PBE0-D3(BJ)//ωB97X-D3(BJ) gives the gas-phase dissociation 1-C4H8 → CH2CHCH2CH2 + H (parent molecule: 1-butene) (remark: not checked against measurements) a bond cleavage energy at 0 K of 4.15 eV. LDA gives wurtzite GaN ((0001) film at +2% biaxial strain, single domain) (remark: not checked against measurements) an out-of-plane d33,f of a substrate-clamped film of 2.82 pm/V. LAK on r2SCAN geometries predicts that an In atom (bonded to 5 O and 1 H; to 6 O without the defect; 1.88 Å from the defect) at an O vacancy holding two H (charge 0; as two H on metals; the missing O was bonded to 1 In and 3 Zn; nearest metals Zn at 1.9 Å, In at 2.0 Å, Zn at 2.1 Å, Zn at 2.9 Å and Zn at 3.1 Å) in low-density a-InGaZnO₄ (ρ = 4.75 g/cm³) (remark: such values missed their lab check, which had only other elements; a learned potential made the glass) has an indium-115 quadrupolar coupling C_Q of -147 MHz. optB88-vdW//rev-vdW-DF2 predicts that CH₃C(C)C(C)CH₃* dissociation to CH₃C(C)C(C)CH₂* + H* at the (0001) surface of ruthenium (remark: the same calculation in rev-vdW-DF2 missed its lab check) has a forward activation barrier from the adsorbed reactant of 0.88 eV.